{"formula": "CHf₂N₄", "sg": "P3̄m1", "case": "-2% [0001] uniaxial strain", "xc": "MGGAC", "calculated VBM–CBM gap [eV]": 3.0}
{"formula": "CdKP", "sg": "P6̄m2", "xc": "PBEsol+D3(BJ)", "mean atomic volume [A^3/atom]": 26}